With r²SCAN, we obtain for a substitutional vanadium impurity at the niobium site in Ta2NbC3 in P-3m1, No. 164 (1/4 substitution) a length of lattice vector a of 3.147 Å, a c-axis lattice parameter of 7.697 Å, a doped-site bond distance d_avg, averaged over the 6 nearest neighbours of 2.201 Å and a relative change in volume per atom of -1.411 %.
Calculations on YPaO4 in I4_1/amd, No. 141 with GGA-PBEsol yield a length of lattice vector a of 5.331 Å and a c-axis lattice parameter of 10.65 Å.
With GGA-PBE, we obtain for a substitutional indium impurity at the tin site (In(Sn)) (next to 1 Ge and 3 Si) in ordered Si0.5Ge0.25Sn0.25 in Pm, No. 6 (1-in-8 substitution, +1.5% biaxial epitaxial strain on (010), i.e. {11-20} referred to the hexagonal parent cell) a length of lattice vector a of 7.239 Å, a unit cell dimension b of 4.075 Å, a c-axis lattice parameter of 7.274 Å, a doped-site bond distance d_avg, averaged over the 4 nearest neighbours of 2.600 Å and a relative change in volume per atom of -0.324 %.
With GGA-PBE, we obtain for InGaAl2N4 in I-4, No. 82 a length of lattice vector a of 4.606 Å, a c-axis lattice parameter of 9.126 Å, a density ρ of 5.051 g/cc, an average nearest-neighbor distance of 1.949 Å and a minimum interatomic distance of 1.904 Å.
Calculations on a substitutional magnesium impurity at the gallium site (Mg(Ga)) in GaBP2 in P-4m2, No. 115 (1/8 substitution) with GGA-PBE yield a length of lattice vector a of 3.485 Å, a c-axis lattice parameter of 5.268 Å, a doped-site bond distance d_avg, averaged over the 4 nearest neighbours of 2.403 Å and a relative change in volume per atom of 0.578 %.
With GGA-PBE, we obtain for Br substituting for S (next to 3 Cr and 1 Cu) in CuAlCr4S8 in I-4m2 (1 in 16) a length of lattice vector a of 7.072 Å, a c-axis lattice parameter of 9.982 Å, a doped-site bond distance d_avg, averaged over the 4 nearest neighbours of 2.578 Å and a relative change in volume per atom of 0.957 %.
With PBE+D3(BJ), we obtain for HfZrS2Se2 in P-3m1, No. 164 a length of lattice vector a of 3.668 Å and a c-axis lattice parameter of 11.82 Å.
Calculations on a substitutional indium impurity at the aluminum site (In(Al)) (site 2 of 4) in GaAl2P3 in P1, No. 1 (1/8 substitution) with GGA-PBE yield a length of lattice vector a of 3.911 Å, a unit cell dimension b of 6.430 Å, a c-axis lattice parameter of 10.34 Å, a doped-site bond distance d_avg, averaged over the 4 nearest neighbours of 2.529 Å and a relative change in volume per atom of 1.977 %.